DFT results

Task: estimate the DFT-PBEsol result for the band of the O-H stretch of hydrogen-bonded OH bonded to Si (the lower in wavenumber of 2 such; one mode per cell) at the reacting site after the step O-H* + SiMe2(NMe2)2 → O-SiMe(NMe2)2* + CH4 on alpha-cristobalite SiO2 (101) surface carrying 4.9 × 10¹⁴ single silanols/cm² (cell covering 1.6 square nanometres) (remark: not checked against measurements; the product may have lower forms; rough, from few k-points).
Answer: infrared intensity (per cell, summed over both in-plane directions) 1400 km/mol

Task: estimate the rev-vdW-DF2 result for the band of the Ge-H stretch of GeH bonded to three Ge (4 modes per cell) on Ge(100)-(2×1) surface made up of H–Ge–Ge–OH dimers with all OH groups on one side of the row (cell covering 1.3 square nanometres) (remark: not checked against measurements).
Answer: infrared intensity (per cell, field normal to the surface) 79 km/mol

Q: What does DFT-PBEsol give for the band of the rock of CH3 bonded to Si (mixed with the antisymmetric Si-C stretch of CH3 bonded to Si; the 3rd highest in wavenumber of 3 such; 3 modes per cell) at the reacting site after the step O-H* + SiMe3(NMe2) → O-SiMe3* + HNMe2 on hydroxylated (-111)-oriented monoclinic HfO2 surface with 2.3 × 10¹⁴ terminal and 2.3 × 10¹⁴ bridging OH per cm² (cell covering 1.3 square nanometres) (remark: not checked against measurements; the product may have lower forms; rough, from few k-points)?
A: The infrared intensity (per cell, summed over both in-plane directions) is 12 km/mol.

Q: What does DFT-PBEsol give for the band of the twist of CH2 bonded to C and Si (mixed with the rock of CH3 bonded to C; the lower in wavenumber of 2 such; one mode per cell) at the reacting site after the step Si-H* + Si(nPr)Cl3 → Si-Si(nPr)Cl2* + HCl on Si(100)-(2×1), with one H on each dimer atom (1.2 nm² cell) (remark: not checked against measurements; the product may have lower forms)?
A: The infrared intensity (per cell, field normal to the surface) is 5.0 km/mol.

Task: estimate the DFT-PBEsol result for the band of the bend of GeH bonded to Ge and two Si (mixed with the bend of GeH bonded to three Si; 2 modes per cell) at the reacting site before the step Si-H* + MoO2Cl2 → Si-MoO2Cl* + HCl on Si0.5Ge0.5(100)-(2×1), with one H on each dimer atom (1.2 nm² cell) (remark: not checked against measurements; one random arrangement of the alloy; rough, from few k-points).
Answer: infrared intensity (per cell, summed over both in-plane directions) 910 km/mol

Q: What does DFT-PBEsol give for the band of the N-H stretch of weakly hydrogen-bonded NH bonded to two Si (one mode per cell) at the reacting site before the step N-MoF5* + NH3 → N-MoF4(NH2)* + HF (earlier: MoF6 binds at N-H and loses F as HF; one surface proton had also moved) on (0001) surface of β-Si3N4 bearing 6.0 NH2 and 6.0 NH per square nanometer (cell covering 1.5 square nanometres) (remark: not checked against measurements)?
A: The infrared intensity (per cell, field normal to the surface) is 22 km/mol.

Task: estimate the rev-vdW-DF2 result for the band of the bend of CH bonded to two C and Hf (the 7th highest in wavenumber of 8 such; one mode per cell) at the reacting site after the step O-H* + Hf(MeCp)2Me(OMe) → O-Hf(MeCp)2(OMe)* + CH4 on α-Al2O3(0001) (hydroxylated, bridging OH: 15.3 nm⁻²) (cell covering 1.4 square nanometres) (remark: not checked against measurements; the product may have lower forms).
Answer: infrared intensity (per cell, field normal to the surface) 9.1 km/mol

Q: What does rev-vdW-DF2 give for the band of the rock of CH3 bonded to Si (mixed with the antisymmetric Si-C stretch of CH3 bonded to Si; the 3rd highest in wavenumber of 3 such; 2 modes per cell) at the reacting site after the step N-H* + SiMe3(NMe2) → N-SiMe3* + HNMe2 on AlN(10-10) with all Al on-top sites singly occupied by NH2 and all N on-top sites by H (cell covering 0.9 square nanometres) (remark: not checked against measurements; the product may have lower forms)?
A: The infrared intensity (per cell, field normal to the surface) is 0.7 km/mol.